LDA predicts that stannite-type Cu₂GeTe₄Zn has a mean atomic volume of 26.3 Å³/atom.

PBEsol gives Ge₃HfSrZn₆ [P6̄] ((0001) biaxial strain, ε = +0.8%) a near-Fermi-level density of states (DOS, window half-width ≈ 0.4 eV) of 0.271 states/eV per atom, a ΔE vs. the undeformed cell of 1.056 meV per atom and an average in-plane stress (σxx + σyy)/2 (tensile > 0) of 1.238 GPa.